{"compound": "AlBrI3 adsorbed on Al-terminated γ-TiAl(110)", "method": "optB88-vdW//rev-vdW-DF2", "remark": "the same calculation in rev-vdW-DF2 missed its lab check", "formation energy relative to Al(s), HBr(g), HI(g) and H2(g) [eV]": -6.13}
{"compound": "Si(111) surface with each topmost Si atom bonded to one H atom", "system": "etch step (*Si)GeHF2 + HF(g) → *SiH + GeHF3(g) (HF breaking the last Ge-Si back bond), simulation cell of 1.15 nm²", "method": "transition-state theory on HSE06-D3(BJ)//r2SCAN+rVV10 with a CCSD(T) cluster correction", "remark": "r2SCAN+rVV10 missed its lab check on barriers", "log₁₀[r(1 Torr, 25 °C)/s⁻¹] for reaction from the gas phase (r per free site)": -28.9, "log₁₀[r(1 Torr, 250 °C)/s⁻¹] for reaction from the gas phase (r per free site)": -15.4, "log₁₀[r(1 Torr, 600 °C)/s⁻¹] for reaction from the gas phase (r per free site)": -8.2, "log₁₀[k(25 °C)/s⁻¹] for reaction from the adsorbed complex": -23.8, "log₁₀[k(250 °C)/s⁻¹] for reaction from the adsorbed complex": -8.5, "log₁₀[k(600 °C)/s⁻¹] for reaction from the adsorbed complex": -0.4}
{"compound": "the gas-phase dissociative electron attachment e⁻ + TaCl4(NEtMe) → TaCl3(NEtMe)⁻ + Cl", "method": "PBE0-D3(BJ)//ωB97X-D3(BJ)", "remark": "not checked against measurements; a ground state's spin is unsure", "thermodynamic threshold (T = 0 K) [eV]": 2.79}
{"compound": "isolated Ti⁰–Sr⁰ atom pair", "system": "b = 0 trajectory on the lowest electronic state found, as a function of relative translational energy", "method": "scalar-relativistic Hartree-Fock", "remark": "not checked against measurements", "internuclear separation at closest approach for E = 3 eV [Å]": 2.296, "internuclear separation at closest approach for E = 10 eV [Å]": 1.755, "internuclear separation at closest approach for E = 30 eV [Å]": 1.410, "internuclear separation at closest approach for E = 100 eV [Å]": 1.078, "internuclear separation at closest approach for E = 300 eV [Å]": 0.819, "internuclear separation at closest approach for E = 1000 eV [Å]": 0.567}
{"compound": "Mo(N(CH3)2)4* dissociation to Mo(CH3NCH2)(N(CH3)2)3* + H* on the Mo(110) slab with a pre-existing Si adlayer of 14.3 atoms per nm²", "system": "in-plane cell area 1.75 nm²", "method": "RPBE//rev-vdW-DF2", "remark": "includes a transfer of charge that depends on the cell, and is probably overstated", "activation energy (Ea) relative to the adsorbed reactant state [eV]": 0.86}
{"compound": "amorphous Al2O3 with 7.2 OH per nm²", "system": "tricarbonyl(2,3-dimethylbutadiene)ruthenium adsorbed, 1.11 nm² cell", "method": "HSE06-D3(BJ)//r2SCAN+rVV10", "remark": "not checked against measurements; one patch of a glass that a learned potential made; the slab has a lower form", "molecular adsorption energy (negative if bound) [eV]": -1.04}
{"compound": "homogeneous gas reaction TaF5 + H → TaF4 + HF (abstraction by H)", "method": "ωB97X-D3(BJ)", "ΔS_rxn at 298 K and 1 bar [J/(mol K)]": 49.7, "zero-point energy correction to the reaction enthalpy [kJ/mol]": 16.6}
{"compound": "gas-phase dissociative electron attachment e⁻ + MoCl(PMe3) → Mo(PMe3)⁻ + Cl", "method": "B2GP-PLYP-D3(BJ)//ωB97X-D3(BJ)", "remark": "not checked against measurements; spin-contaminated; an electronic state is unsure", "thermodynamic threshold (T = 0 K) [eV]": 5.09}